amorphous InGaZnO4 generated with a cooling rate of 3 K/ps, O atom (bonded to 1 In, 1 Ga and 2 Zn; 2.88 Å from the defect) at interstitial H (charge -1; as H on metal; nearest metals In at 1.7 Å, Zn at 2.5 Å, Ga at 2.7 Å, Ga at 2.7 Å and Ga at 3.6 Å) / r2SCAN meta-GGA (remark: such values missed their lab check; a learned potential made the glass; usually not the lowest form at this charge; includes a lasting rearrangement of the glass) / oxygen-17 quadrupolar coupling C_Q 2.92 MHz / quadrupolar asymmetry parameter η_Q 0.69